First-principles data

When O interstitial migration in Ti2AlN (space group P6_3/mmc) (3D migration, highest saddle point, O with 6 Ti neighbours, host N atoms relaxed off-site) is calculated with r2SCAN meta-GGA, the Bader charge of O is -1.47 e and the Bader volume of O is 9.7 Å³.

We ran r2SCAN on r2SCAN+rVV10 geometries on a surface O atom (bonded to H and Ta, and to Zr of the adsorbate; donating an H bond to O; 1.2 Å below the adsorbate-free surface's top heavy atom) beside the adsorbed product of the step O-H* + Zr(NEtMe)4 → O-Zr(NEtMe)3* + HNEtMe on OH-terminated amorphous Ta2O5 (4.7 OH nm⁻²) (coverage = 0.79/nm2) (remark: one small patch, and a learned potential made the glass; the surface is metastable, as it has a lower form; the product may have lower forms) and found that its Bader charge of O (ground state) is -1.33 e and its Bader charge of O (with the core hole, counting its charge) is -1.01 e.